First-principles data

Compound  System  Method  Remark  Result
bare Cu(111)  reaction Ta(NtBu)(NMe2)3 → C10H26N4Ta* + H* (by C-H scission; Ta(NtBu)(NMe2)3 = (tert-butylimido)tris(dimethylamido)tantalum) at a full inhibitor layer of butanethiol (bound by BuSH → C4H9S* + ½ H2; 6.1 per nm²), less one molecule per cell,, 1.48 nm² cell, gas at 10 Pa  transition-state theory on rev-vdW-DF2//r²SCAN+rVV10  not checked against measurements; a product has no bond to the surface, and might desorb; a surface atom is drawn up, over an unknown barrier; an unconfirmed saddle; its electronic state is in doubt; with estimated vibrations  log10 of the back-reaction rate constant in s⁻¹ at 250 °C 2.1
clean TiN(100)  reaction [C4H4N]* + Mo(CO)6 → [C4H4N]Mo(CO)5* + CO at a full inhibitor layer of pyrrole (bound by pyrrole → C4H4N* + ½ H2; 3.9 per nm²), 1.78 nm² cell, gas at 10 Pa  transition-state theory on rev-vdW-DF2//r²SCAN+rVV10  not checked against measurements; an unconfirmed saddle; other bonds change too; with estimated vibrations  log10 of the back-reaction rate constant in s⁻¹ at 250 °C 8.7
wurtzite CoO(0001) with 5.7 bridging OH per nm² (a model of native cobalt oxide)  reaction MoCl5 → MoCl4* + Cl* at a full inhibitor layer of butylphosphonic acid (bound by BuPO3H2 → PC4H10O3* + H*; 2.8 per nm²), less one molecule per cell,, 1.40 nm² cell, gas at 10 Pa  transition-state theory on optB88-vdW//r²SCAN+rVV10  not checked against measurements; a surface atom is drawn up, over an unknown barrier; from a constrained structure, not a true saddle; in the adsorbed product the ligand only bridges to the surface; its electronic state is in doubt; this method nearly closes the oxide's gap; with estimated vibrations  log10 of the back-reaction rate constant in s⁻¹ at 400 °C 8.2
clean W(110) surface  reaction C7H18NO2Si* → C3H8N* + C4H10O2Si* at a full inhibitor layer of (3-aminopropyl)triethoxysilane (bound by APTES → SiC7H18NO2* + C2H5O*; 1.3 per nm²), 1.48 nm² cell  transition-state theory on optB88-vdW//r²SCAN+rVV10  r2SCAN+rVV10 missed its lab check on layers' densities and losses; the products may lie far above their lowest places; with estimated vibrations  log10 of the back-reaction rate constant in s⁻¹ at 250 °C 7.2
amorphous HfO2 with 6.7 F per nm²  reaction Mo(CO)6 → Mo(CO)5* + CO, 1.19 nm² cell, gas at 10 Pa  transition-state theory on optB88-vdW//r²SCAN+rVV10  r2SCAN+rVV10 missed its lab check on sticking probabilities; one patch of a glass that a learned potential made; the slab has a lower form  log10 of the back-reaction rate constant in s⁻¹ at 250 °C 9.2; lg of the reactive collision probability at the surface at 250 °C -9.5
clean Ru(0001) surface  reaction C4H10N* + H2 → BuNH2 + H* at a full inhibitor layer of butylamine (bound by BuNH2 → C4H10N* + ½ H2; 2.5 per nm²), 1.57 nm² cell, gas at 10 Pa  transition-state theory on r²SCAN+rVV10  this method missed its lab check on layers' densities and losses; a lower path may exist  log10 of the back-reaction rate constant in s⁻¹ at 250 °C 1.1; lg of the reactive collision probability at the surface at 250 °C -3.9
θ-phase TaN(0001) capped by one monolayer of NH in the next N positions  reaction N-H* + Ru(EtCp)2 → N-Ru(EtCp)* + EtCpH (Ru(EtCp)2 = bis(ethylcyclopentadienyl)ruthenium), 0.89 nm² cell, gas at 10 Pa  transition-state theory on r²SCAN+rVV10  this method missed its lab check on sticking probabilities; a structure isn't fully relaxed; crowded by its periodic images; its electronic state is in doubt  log10 of the back-reaction rate constant in s⁻¹ at 250 °C -2.3
CoSi₂(111) (bare, Si-Co-Si termination)  reaction MoCl5 → MoCl4* + Cl* at a full inhibitor layer of butanethiol (bound by BuSH → C4H9S* + H*; 3.6 per nm²), 1.10 nm² cell, gas at 10 Pa  transition-state theory on r²SCAN+rVV10  not checked against measurements; a product has no bond to the surface, and might desorb; each molecule is taken to wait as the bound ion; from a constrained structure, not a true saddle; with estimated vibrations  log10 of the back-reaction rate constant in s⁻¹ at 400 °C 11.1
bare Mo(110)  reaction MoF6 → MoF4* + F* + F* at a full inhibitor layer of aniline (bound by aniline → C6H6N* + ½ H2; 2.6 per nm²), less one molecule per cell,, 1.54 nm² cell, gas at 10 Pa  transition-state theory on rev-vdW-DF2//r²SCAN+rVV10  not checked against measurements; from a constrained structure, not a true saddle; with estimated vibrations  log10 of the back-reaction rate constant in s⁻¹ at 400 °C 13.1; lg of the reactive collision probability at the surface at 400 °C 0.0